DFT results

crystal, space group, system, theory, remark, result
amorphous InGaZnO4 surface with 6.9 OH groups per nm², -, "band of the O-H stretch of OH bonded to two Zn (one mode per cell) at the reacting site after the step O-H* + O-SiH2(NHtBu)* → (O)2SiH2* + tBuNH2 (earlier: SiH2(NHtBu)2 binds at O-H and loses NHtBu as tBuNH2), 1.2 nm² cell", PBEsol, "not checked against measurements; one small patch, and a learned potential made the glass; the product may have lower forms", surface-normal component of the infrared intensity per cell 20 km/mol
monoclinic HfO2, -, "Si_Hf–Sc_Hf pair, in its lowest form at each charge", HSE06, not checked against measurements, "relaxation volume in charge state -1 with the Fermi level at the valence band maximum 0.5 Å³; relaxation volume for q = -1, EF at the CBM 0.4 Å³; linear strain dependence of the formation energy under in-plane biaxial tension on (001), defect charge -1, Fermi level pinned at the valence band edge 43 meV/%; dE_f/dε (uniaxial stress ∥ [100], tensile ε > 0, q = -1, EF = E_VBM) -87 meV/%"
"P42/nmc tetragonal Hf0.75Zr0.25O2, Ca on 3.12% of cation sites, compensating O vacancies on 1.56% of O sites", -, "stress-free, one quasi-random Hf23Zr8CaO63 cell", PBEsol, the same calculation in r2SCAN+rVV10 missed its lab check, energy above the polar orthorhombic phase (Pca2_1) 42.4 meV per formula unit
PtSSe (Se-Pt-S from the top) on HfS2 in the AbC AbC stacking, -, "sites lettered from the bottom, anions in capitals, strained to a common lattice", HSE06 on r2SCAN+rVV10 geometries, not checked against measurements, calculated energy band gap 1.63 eV
GeAsSe, "Pnna, No. 52", B_i, HSE06, -, "d_min(B–As), q = 0 2.04 Å; d_min(B–As), q = -3 2.06 Å"
bilayer of GaSe-type Ga2SSe (S-Ga-Ga-Se from the bottom) on GaS in AbbA AccA stacking, -, "sites lettered from the bottom, anions in capitals, strained to a common lattice", HSE06-D3(BJ) on r2SCAN+rVV10 geometries, not checked against measurements, electrostatic potential difference (vacuum above minus vacuum below) 211.5 mV
ordered Hf0.5Zr0.5O2, "Pc, No. 7", "Ta_Hf–N_O pair, polar orthorhombic phase, Hf and Zr in alternate (001) planes, charge 0, on the O site with 2 Hf at 2.13 to 2.25 Å and 2 Zr at 2.13 to 2.26 Å, atom: Zr with 6 O at 2.05 to 2.28 Å and 1 N at 2.12 Å, 2.1 Å from the defect", r2SCAN, -, QTAIM atomic charge of Zr in the ground state 2.63 e; Δq_Bader(Zr) relative to the pristine bulk -0.04 e
a-Al2O3/a-In3GaZn2O8 stack, -, "O atom (bonded to 1 H at 0.97 Å, 1 Al at 2.08 Å, 1 Zn at 2.08 Å and 1 Ga at 2.12 Å; bonded to the added H; 0.6 Å into the amorphous In3GaZn2O8 from the interface) at Ti on In's site with added H (charge +2; 1.9 Å into the amorphous In3GaZn2O8 from the interface) in a stack", HSE06 ΔSCF, atoms' shifts narrowly missed their lab check; one small model of the interface, ΔEB(O 1s) referenced to the average line position inside the a-In3GaZn2O8 layer without the defect 2.48 eV
a single P adatom on monolayer WSe2, -, -, r2SCAN+rVV10, -, nearest-neighbor Se distance at the saddle point of the minimum-barrier hop 3.51 Å; elevation above the unadsorbed surface's outermost atom at the activated state of the easiest hop 3.09 Å; Bader charge at the transition state of the lowest-barrier hop -0.01 e; absolute Hirshfeld spin moment of the adatom at the saddle point of the easiest hop 2.80 μ_B
cyclo-CH2CH2CH2CH2CH2CH2 adsorbed on Ir(100), -, -, rev-vdW-DF2, this method missed its lab check on binding energies, harmonic free energy of adsorption at 10 Pa and 200 °C 0.32 eV; harmonic free energy of adsorption at 10 Pa and 300 °C 0.55 eV; harmonic free energy of adsorption at 10 Pa and 400 °C 0.78 eV
the reaction HI* → H* + I* on Mo(110) precovered with 2.3 (Cp) per nm², -, 1.75 nm² cell, rev-vdW-DF2, the saddle is mainly another motion than the bond's breaking, I-H bond length in the transition state (breaking bond) 1.92 Å; magnitude of the TS imaginary frequency with the slab atoms held fixed 147 cm⁻¹; net Bader charge on the adsorbate in the activated complex -0.38 e; zero-point energy correction to the forward activation energy -0.04 eV
Ge, Fd-3m, "Cr on Ge's site at the perfect screw dislocation, Burgers vector 1/2⟨110⟩, line along ⟨110⟩, core structure: glide set, reconstructed with a double period, one defect per 16.1 Å of line", HSE06 on r2SCAN geometries, the same calculation in r2SCAN missed its lab check in Si; an electronic state is unsure, binding energy to the dislocation (positive = attractive) at a Fermi level 0.17 eV above the VBM 1.16 eV; binding energy to the dislocation (positive = attractive) at a Fermi level 0.42 eV above the VBM 1.35 eV